NiTaP2 (nickel tantalum phosphide) (space group P6_3/mmc) by PBEsol+DMFT → long-time d-shell moment in the paramagnet (maximum over sites) 0.020 μB, max. d-shell μ_inst 1.020 μB, ratio of the quasiparticle effective mass to the band mass 1.082
VIrGe (space group F-43m), on the lattice of VCoGe by PBEsol+DMFT → long-time d-shell moment in the paramagnet (maximum over sites) 0.000 μB, max. d-shell μ_inst 1.760 μB
rhodium monophosphide (space group Cmcm) by PBEsol+DMFT → long-time d-shell moment in the paramagnet (maximum over sites) 0.059 μB, max. d-shell μ_inst 1.211 μB, ratio of the quasiparticle effective mass to the band mass 1.078
Sc-Hf-Ti-In compound Sc4HfTiIn6 (space group I4/mmm) by PBEsol+DMFT → long-time d-shell moment in the paramagnet (maximum over sites) 0.496 μB, max. d-shell μ_inst 1.683 μB, ratio of the quasiparticle effective mass to the band mass 1.082
PdNiSb (palladium nickel antimonide) (space group F-43m) by PBEsol+DMFT → long-time d-shell moment in the paramagnet (maximum over sites) 0.087 μB, max. d-shell μ_inst 0.969 μB, ratio of the quasiparticle effective mass to the band mass 1.266
MgLaNi2Bi2 (space group P-3m1) by PBEsol+DMFT → long-time d-shell moment in the paramagnet (maximum over sites) 0.068 μB, max. d-shell μ_inst 0.899 μB, ratio of the quasiparticle effective mass to the band mass 1.224
CoAg2SnTe4 (space group I-42m) by PBEsol+DMFT (remark: not the ground state) → long-time d-shell moment in the paramagnet (maximum over sites) 1.869 μB, max. d-shell μ_inst 2.015 μB
CaCuO2 (calcium copper oxide) (space group C2/m), on the lattice of CaAuO2 by PBEsol+DMFT → long-time d-shell moment in the paramagnet (maximum over sites) 0.008 μB, max. d-shell μ_inst 0.862 μB
CdCu2O3 (space group Pmmn) by PBEsol+DMFT → long-time d-shell moment in the paramagnet (maximum over sites) 0.829 μB, max. d-shell μ_inst 0.934 μB
Ru-Ir compound RuIr3 (space group Pm-3m) by PBEsol+DMFT → long-time d-shell moment in the paramagnet (maximum over sites) 0.114 μB, max. d-shell μ_inst 1.559 μB, ratio of the quasiparticle effective mass to the band mass 1.061
V6CO2 (space group P-31m), on the lattice of Ti6CO2 by PBEsol+DMFT → long-time d-shell moment in the paramagnet (maximum over sites) 0.396 μB, max. d-shell μ_inst 1.969 μB, ratio of the quasiparticle effective mass to the band mass 1.560
Mn-Ni-Ga compound MnNiGa (space group P6_3/mmc) by PBEsol+DMFT → long-time d-shell moment in the paramagnet (maximum over sites) 3.149 μB, max. d-shell μ_inst 3.394 μB